DFT results

| Formula | Space group | Theory | Intermediate-to-minimum plasma frequency ratio |
|---|---|---|---|
| CsRhPt3P2 | P4/nmm | r²SCAN | 10.0 |
| CsGa2SnGe3Te2 | Amm2 | r²SCAN | 3.6 |